Simulation summary

Q: What does PBEsol give for MgZr3N (Pmmm, no. 47)?
A: The density of electronic states g(E) within roughly 0.2 eV on either side of the Fermi level is 0.580 states/eV per atom.

Task: estimate the LDA result for Ta4ON (I-4m2, no. 119).
Answer: density of electronic states g(E) within roughly 0.2 eV on either side of the Fermi level 0.429 states/eV per atom